First-principles data

PBEsol predicts that Fe2OSe [No. 123] (remark: not the ground state) has a total magnetic moment per atom of 1.55 μB per atom.